DFT results

When a P atom occupying a C lattice site (PC) in Ti₆GaC (space group R3̄, no. 148) (1 of 4 replaced) is calculated with PBEsol, the substitution energy is 0.71 eV. We ran r2SCAN+SOC on the (110) surface of Hf2TaRu (space group P4/mmm) (11.3 Å film) and found that its surface energy is 2.19 J/m². We ran vdW-DF2 on the (11-20) surface of MgGa (space group P-6m2) (4.7 Å film) (remark: doubtful: it includes the strain energy of another functional's geometry) and found that its surface energy is 0.38 J/m². When a neutral Ga-on-Ni antisite (site 2 of 2) in Ni2GaS3 (space group Cc) (36-atom cell, from the pure elements) is calculated with rMS-RPBEl (remark: doubtful: it includes the strain energy of another functional's geometry), the defect formation energy is -0.54 eV.